When the reaction Si-O + H2S → Si-SH + H-O of one molecule with one Si-O bond in BPSG with an atomic ratio B:P:Si = 3:2:14 (modeled as Si28B6P4O75) (in the activated complex for reaction at Si in 4-fold O coordination, cleaving a typical 1.61 Å bond to O that links 2 Si at an angle of 150°) is calculated with r2SCAN+rVV10 (remark: the glass is a bond-switching model), the q_Bader(attacked Si) is 3.19 e, the QTAIM charge of the leaving O atom is -1.52 e, the Bader charge of the sulfur from the molecule is -0.58 e and the atoms-in-molecules (AIM) net charge of the transferred hydrogen is 0.57 e.
When the reaction Si-H + H2S → Si-SH + H2 of one molecule with one Si-H bond in amorphous SiC:H dielectric whose H atomic fraction is 42% (represented by Si40C44H60) (at one 1.5 Å bond picked for a low transition state, with the attacked Si bonded to 1 H and 3 C, and the leaving H to 1 Si, at the transition state) is calculated with r2SCAN+rVV10 (remark: the glass is a bond-switching model), the q_Bader(attacked Si) is 2.64 e, the QTAIM charge of the leaving H atom is -0.23 e, the Bader charge of the sulfur from the molecule is -0.50 e and the atoms-in-molecules (AIM) net charge of the transferred hydrogen is 0.09 e.
When the reaction Si-Si + NH3 → Si-NH2 + H-Si of one molecule with one Si-Si bond in amorphous Si52N56H16 (a model of Si-rich SiN:H at 13 at.% H concentration) (at one 2.43 Å bond picked for a low transition state, with the attacked Si bonded to 3 N and 1 Si, and the leaving Si to 1 H, 2 N and 1 Si at angles of 106°, 110° and 117° to the bond, at the transition state) is calculated with r2SCAN+rVV10 (remark: the glass is a bond-switching model; other bonds change too; the highest of 2 saddles; leaves out any barrier to the bond's final parting; a higher saddle may lie on the way), the q_Bader(attacked Si) is 1.93 e, the QTAIM charge of the leaving Si atom is 2.92 e, the Bader charge of the nitrogen from the molecule is -1.48 e and the atoms-in-molecules (AIM) net charge of the transferred hydrogen is 0.32 e.
When the reaction Si-O + CH3OH → Si-OCH3 + H-O of one molecule with one Si-O bond in porous OSG (SiCOH) network of composition Si27C18O45H54 with three Si atoms for every two methyl groups (representative 1.62 Å Si–O bond in the empty glass, attacked Si with 3 O + 1 C, leaving O with 2 Si at 139° to the bond) is calculated with r2SCAN+rVV10 (remark: the glass is a bond-switching model), the q_Bader(attacked Si) is 3.16 e and the QTAIM charge of the leaving O atom is -1.64 e.
We ran r2SCAN+rVV10 on the reaction Si-H + H2 → Si-H + H2 of one molecule with one Si-H bond in hydrogenated amorphous silicon carbonitride (SiCN:H) with 21% H (modelled as Si46N32C26H28) (at one 1.49 Å bond picked for a low transition state, with the attacked Si bonded to 1 H, 1 N and 2 C, and the leaving H to 1 Si, with the molecule beside it, before it reacts) (remark: the glass is a bond-switching model) and found that its q_Bader(attacked Si) is 2.63 e, its QTAIM charge of the leaving H atom is -0.67 e, its Bader charge on the attacking H atom of the molecule is 0.00 e and its atoms-in-molecules (AIM) net charge of the transferred hydrogen is 0.00 e.
We ran r2SCAN+rVV10 on the reaction Si-O + HBr → Si-Br + H-O of one molecule with one Si-O bond in amorphous MgSiO3 (at one 1.64 Å bond picked for a low transition state, with the attacked Si bonded to 4 O, and the leaving O to 1 Si and 2 Mg at angles of 116° and 134° to the bond, in the product) (remark: a learned potential made the glass; other bonds change too) and found that its q_Bader(attacked Si) is 3.10 e, its QTAIM charge of the leaving O atom is -1.42 e, its Bader charge of the bromine from the molecule is -0.71 e and its atoms-in-molecules (AIM) net charge of the transferred hydrogen is 0.59 e.
We ran r2SCAN+rVV10 on the reaction Si-O + H2O → Si-OH + H-O of one molecule with one Si-O bond in amorphous TiSi2O6 (at one 1.61 Å bond picked as typical, with the attacked Si bonded to 4 O, and the leaving O to 2 Si at an angle of 155° to the bond, with the molecule beside it, before it reacts) (remark: a learned potential made the glass; other bonds change too) and found that its q_Bader(attacked Si) is 3.26 e, its QTAIM charge of the leaving O atom is -1.64 e, its Bader charge of the oxygen from the molecule is -1.27 e and its atoms-in-molecules (AIM) net charge of the transferred hydrogen is 0.64 e.
When the reaction Si-O + H2 → Si-H + H-O of one molecule with one Si-O bond in Hf2Si2O5N2 with an amorphous structure (at one 1.66 Å bond picked as typical, with the attacked Si bonded to 2 O and 2 N, and the leaving O to 1 Si and 2 Hf at angles of 92° and 97° to the bond, in the product) is calculated with r2SCAN+rVV10 (remark: a learned potential made the glass; other bonds change too), the q_Bader(attacked Si) is 3.04 e, the QTAIM charge of the leaving O atom is -1.29 e, the Bader charge on the attacking H atom of the molecule is -0.71 e and the atoms-in-molecules (AIM) net charge of the transferred hydrogen is 0.60 e.
When the reaction Si-O + HBr → Si-Br + H-O of one molecule with one Si-O bond in non-crystalline silicon oxycarbide containing 9 atom % C but no H (simulation cell Si42C10O64) (at one 1.65 Å bond picked for a low transition state, with the attacked Si bonded to 3 O and 1 C, and the leaving O to 2 Si at an angle of 92° to the bond, before the molecule comes) is calculated with r2SCAN+rVV10 (remark: the glass is a bond-switching model), the q_Bader(attacked Si) is 3.14 e and the QTAIM charge of the leaving O atom is -1.60 e.